{"compound": "monoclinic HfO2", "space_group": "P21/c", "system": "P_Hf defect, q = +1", "method": "DFT-r2SCAN", "remark": "such values missed their lab check", "initial-state O 1s core-level binding energy shift relative to the pristine crystal for an atom 1.5 Å from the defect center [eV]": 0.84, "initial-state O 1s core-level binding-energy shift relative to the perfect crystal, averaged over 3 atoms 1.6 Å from the defect center [eV]": 1.63, "initial-state O 1s core-level binding energy shift relative to the pristine crystal for an atom 2.9 Å from the defect center [eV]": -0.49, "initial-state O 1s core-level binding-energy shift relative to the perfect crystal (single atom 3.0 Å from the defect center, lower value of the 2 inequivalent sites at that distance) [eV]": -0.58, "initial-state chemical shift of the oxygen 1s binding energy, referenced to the perfect lattice, for the atom with the higher value of 2 distinct kinds lying 3.0 Å from the centre of the defect [eV]": -0.50, "initial-state O 1s core-level binding energy shift relative to the pristine crystal for an atom 3.2 Å from the defect center [eV]": 0.31}